DFT results

Formula; Space group; System; Method; Result
Lu4FeCo3C4; Pmmm; double counting: fixed, bands: r2scan, kelvin: 600; r2SCAN+DMFT at 600 K with a fixed double counting, paramagnetic; "DMFT spectral gap in the paramagnetic state 0.0 eV; maximum persistent local magnetic moment along one axis in the paramagnetic state (DMFT) 0.95 Bohr magnetons; largest single-axis instantaneous local moment from dynamical mean-field theory 1.90 Bohr magnetons"
Ti₇Mn₈Sn₅; I4̄m2; -; r2SCAN+DMFT at 600 K with a fixed double counting, paramagnetic; "DMFT spectral gap in the paramagnetic state 0.0 eV; instantaneous local moment from dynamical mean-field theory 2.74 Bohr magnetons"
Ta₆MnCo₉Si₂; P3̄m1; double counting: fixed, bands: pbesol, kelvin: 600; PBEsol+DMFT at 600 K with a fixed double counting, paramagnetic; "DMFT spectral gap in the paramagnetic state 0.0 eV; DMFT quasiparticle mass enhancement m*/mb 1.32; γ_DMFT per f.u. 73.7 mJ/(mol K²); local magnetic moment at long times in dynamical mean-field theory 0.81 Bohr magnetons; instantaneous local moment from dynamical mean-field theory 2.17 Bohr magnetons"
VCo₃Be₂; Cmcm; double counting: fixed, bands: pbesol, kelvin: 600; PBEsol+DMFT at 600 K with a fixed double counting, paramagnetic; "DMFT spectral gap in the paramagnetic state 0.0 eV; DMFT quasiparticle mass enhancement m*/mb 1.32; γ_DMFT per f.u. 3.1 mJ/(mol K²); maximum persistent local magnetic moment along one axis in the paramagnetic state (DMFT) 0.07 Bohr magnetons; largest single-axis instantaneous local moment from dynamical mean-field theory 1.78 Bohr magnetons"
Sc₅Co₄Pd₆Al₄Sb; I4̄; double counting: fixed, bands: r2scan, kelvin: 600; r2SCAN+DMFT at 600 K with a fixed double counting, paramagnetic; "DMFT spectral gap in the paramagnetic state 0.0 eV; maximum persistent local magnetic moment along one axis in the paramagnetic state (DMFT) 0.55 Bohr magnetons; largest single-axis instantaneous local moment from dynamical mean-field theory 1.45 Bohr magnetons"
RbTc₄O₈; I4/m; double counting: following, bands: r2scan, kelvin: 600; r2SCAN+DMFT at 600 K, paramagnetic; "DMFT spectral gap in the paramagnetic state 0.0 eV; local magnetic moment at long times in dynamical mean-field theory 2.28 Bohr magnetons; instantaneous local moment from dynamical mean-field theory 2.59 Bohr magnetons"
Sr₄Tc₅O₁₅; P4/m; double counting: following, bands: pbesol, kelvin: 600; PBEsol+DMFT at 600 K, paramagnetic; "DMFT spectral gap in the paramagnetic state 0.0 eV; local magnetic moment at long times in dynamical mean-field theory 1.99 Bohr magnetons; instantaneous local moment from dynamical mean-field theory 2.44 Bohr magnetons"
CoRh2; R-3m; -; r2SCAN+DMFT at 600 K with a fixed double counting, paramagnetic; DMFT spectral gap in the paramagnetic state 0.0 eV
CaFeN₂; Fdd2; double counting: following, bands: pbesol, kelvin: 600; PBEsol+DMFT at 600 K, paramagnetic; "DMFT spectral gap in the paramagnetic state 0.0 eV; DMFT quasiparticle mass enhancement m*/mb 2.92; γ_DMFT per f.u. 22.8 mJ/(mol K²); local magnetic moment at long times in dynamical mean-field theory 1.56 Bohr magnetons; instantaneous local moment from dynamical mean-field theory 2.4 Bohr magnetons"
Fe₃GaAl₂; Pmmm; -; PBEsol+DMFT at 600 K with a fixed double counting, paramagnetic; "DMFT spectral gap in the paramagnetic state 0.0 eV; DMFT quasiparticle mass enhancement m*/mb 3.72; γ_DMFT per f.u. 94.5 mJ/(mol K²); largest single-axis instantaneous local moment from dynamical mean-field theory 2.07 Bohr magnetons; maximum persistent local magnetic moment along one axis in the paramagnetic state (DMFT) 1.40 Bohr magnetons"
Tl₃PbNi₄O₁₄; R3̄m; double counting: following, bands: r2scan, kelvin: 600; r2SCAN+DMFT at 600 K, paramagnetic; "DMFT spectral gap in the paramagnetic state 0.0 eV; DMFT quasiparticle mass enhancement m*/mb 1.37; maximum persistent local magnetic moment along one axis in the paramagnetic state (DMFT) 0.27 Bohr magnetons; largest single-axis instantaneous local moment from dynamical mean-field theory 1.22 Bohr magnetons"
Ti₂Cr₃Ge₄; Pnma; double counting: fixed, bands: pbesol, kelvin: 600; PBEsol+DMFT at 600 K with a fixed double counting, paramagnetic; "DMFT spectral gap in the paramagnetic state 0.0 eV; DMFT quasiparticle mass enhancement m*/mb 2.48; γ_DMFT per f.u. 64.6 mJ/(mol K²); maximum persistent local magnetic moment along one axis in the paramagnetic state (DMFT) 1.58 Bohr magnetons; largest single-axis instantaneous local moment from dynamical mean-field theory 2.57 Bohr magnetons"
ZrNbFe4; F-43m; double counting: fixed, bands: r2scan, kelvin: 600; r2SCAN+DMFT at 600 K with a fixed double counting, paramagnetic; "DMFT spectral gap in the paramagnetic state 0.0 eV; maximum persistent local magnetic moment along one axis in the paramagnetic state (DMFT) 0.73 Bohr magnetons; largest single-axis instantaneous local moment from dynamical mean-field theory 1.95 Bohr magnetons"
LaCo₂Cu₃; P6/mmm; double counting: fixed, bands: pbesol, kelvin: 600; PBEsol+DMFT at 600 K with a fixed double counting, paramagnetic; "DMFT spectral gap in the paramagnetic state 0.0 eV; DMFT quasiparticle mass enhancement m*/mb 2.28; γ_DMFT per f.u. 66.5 mJ/(mol K²); maximum persistent local magnetic moment along one axis in the paramagnetic state (DMFT) 0.79 Bohr magnetons; largest single-axis instantaneous local moment from dynamical mean-field theory 1.56 Bohr magnetons"
Ca₅Cr₃O₁₃; P6₃/m; double counting: following, bands: pbesol, kelvin: 600; PBEsol+DMFT at 600 K, paramagnetic; "DMFT spectral gap in the paramagnetic state 0.0 eV; DMFT quasiparticle mass enhancement m*/mb 1.56; γ_DMFT per f.u. 128.4 mJ/(mol K²); maximum persistent local magnetic moment along one axis in the paramagnetic state (DMFT) 0.66 Bohr magnetons; largest single-axis instantaneous local moment from dynamical mean-field theory 1.72 Bohr magnetons"
iron mononitride; P4₂/mnm; double counting: fixed, bands: pbesol, kelvin: 600; PBEsol+DMFT at 600 K with a fixed double counting, paramagnetic; "DMFT spectral gap in the paramagnetic state 0.0 eV; maximum persistent local magnetic moment along one axis in the paramagnetic state (DMFT) 1.66 Bohr magnetons; largest single-axis instantaneous local moment from dynamical mean-field theory 2.47 Bohr magnetons"